Computed values

Q: What does r²SCAN with HSE06 band edges give for an O-on-F antisite in K5Y2Si4O13F (space group P21/m) (defect formation energy minimized over growth conditions) (remark: further charges may be stable)?
A: The defect formation energy E^f for a mid-gap Fermi level is 0.27 eV.

Task: estimate the r²SCAN with HSE06 band edges result for a vacancy on the Nb sublattice in Mg3Nb6O11 (space group P-3m1) (defect formation energy minimized over growth conditions).
Answer: defect formation energy E^f for a mid-gap Fermi level 3.21 eV

Task: estimate the r²SCAN+rVV10 with HSE06 band edges result for interstitial H in BaCaZnP2 (space group Cmc21) (in the growth that favours it most).
Answer: defect formation energy E^f for a mid-gap Fermi level 1.05 eV

Task: estimate the r²SCAN with HSE06 band edges result for Se-site As in PtGeSe (space group Pca21) (defect formation energy minimized over growth conditions).
Answer: defect formation energy E^f for a mid-gap Fermi level 0.39 eV